Simulation summary

## NaYP2O7 (sodium yttrium pyrophosphate) in P21, #4
r²SCAN results
formation energy per atom: -2.87 eV atom⁻¹

## stibioclaudetite (SbAsO3)
r2SCAN+rVV10 results
formation energy per atom: -1.39 eV atom⁻¹

## Y2Cu2O2SeS in P4mm
r²SCAN results
formation energy per atom: -2.22 eV atom⁻¹

## EuGa2Se4 in Cccm, #66
r2SCAN+rVV10 results
formation energy per atom: -1.20 eV atom⁻¹

## SrPdAs in P63/mmc, #194
r²SCAN results
formation energy per atom: -1.08 eV atom⁻¹

## Pb3SnTe4 in Pmn21, #31
r2SCAN+rVV10 results
formation energy per atom: -0.28 eV atom⁻¹

## SrGa2O4 (strontium gallate) in P21/c, #14
r²SCAN results
formation energy per atom: -2.46 eV atom⁻¹

## Cu2MgSiS4 in I-42m
r²SCAN results
formation energy per atom: -0.85 eV atom⁻¹

## orthorhombic AGS
r²SCAN results
formation energy per atom: -0.63 eV atom⁻¹
experiment: AgGaS2 (I-42d): formation enthalpy = -302.8 kJ/mol, or -0.7846 eV/atom (298 K, EMF)

## FrY3F10 in Fm-3m
r²SCAN results
formation energy per atom: -4.26 eV atom⁻¹

## Hg2Zn2OF6 in Fd-3m, #227
r²SCAN results
formation energy per atom: -1.97 eV atom⁻¹

## TeO2 (tellurium dioxide) in Fdd2, #43
r²SCAN results
formation energy per atom: -1.04 eV atom⁻¹
experiment: TeO2 (P41212): formation enthalpy = -323.6 kJ/mol (298 K)

## Ca4MnF10 in R-3m, #166
r2SCAN+U results
formation energy per atom: -3.99 eV atom⁻¹

## elpasolite (NH4)2NaCrF6
r2SCAN+U results
formation energy per atom: -1.67 eV atom⁻¹

## ordered Sc2Se2.5S0.5 in C2/m, #12
r²SCAN results
formation energy per atom: -1.92 eV atom⁻¹

## Ba6Re2ON6 in R-3, #148
r²SCAN results
formation energy per atom: -1.15 eV atom⁻¹